Within GGA-PBEsol, TlFeSe₂ [No. 12] (remark: not the ground state; doubtful) is found to have a calculated bandgap of 0.00 eV. As measured, it has a band gap of 0.68 eV (electrical conductivity vs temperature).